Computed values

wolframite-type ScTaO4 | HSE06+BSE | binding energy E_b of the lowest-energy direct exciton: 0.663 eV | photon energy of the first optically allowed exciton resonance: 5.310 eV | n at 589 nm including e–h interaction: 2.260
Cs2SrCdCl6 (No. 225) | HSE06+BSE | binding energy E_b of the lowest-energy direct exciton: 0.931 eV | n at 589 nm including e–h interaction: 1.808
LaZrTaO6 (No. 163), in the unit cell of LaTiTaO6 | G0W0+BSE (remark: doubtful) | binding energy E_b of the lowest-energy direct exciton: 0.734 eV | photon energy of the first optically allowed exciton resonance: 5.726 eV | n at 589 nm including e–h interaction: 2.107
Ba2AlNbO6 (No. 225) | HSE06+BSE | binding energy E_b of the lowest-energy direct exciton: 0.785 eV | n at 589 nm including e–h interaction: 2.259